When the reaction CH3OH* → CH3* + OH* on Rh(211) precovered with 1.7 (MeCp) per nm² (slab cell with a surface area of 1.78 nm²) is calculated with rev-vdW-DF2 (remark: not checked against measurements; the layer has a lower arrangement that the search missed), the reaction energy with each species adsorbed separately is -0.98 eV.